| crystal | symmetry | theory | E_f [eV per atom] |
|---|---|---|---|
| trigonal Bi7ScGe8Te20 | P3m1, no. 156 | r2SCAN+D4 | -0.23 |
| Th2Co2In | Cmmm | r2SCAN+rVV10 | -0.29 |